Compound & Space group & System & Functional & Volume [Å³/atom] \\
\hline
triclinic WOBr$_2$I$_2$ & P1, #1 & - & rev-vdW-DF2 & 29 \\
Hf5Ga2C3 & R-3m & +1.6% biaxial strain in the (10-10) plane & GGA-PBEsol & 16 \\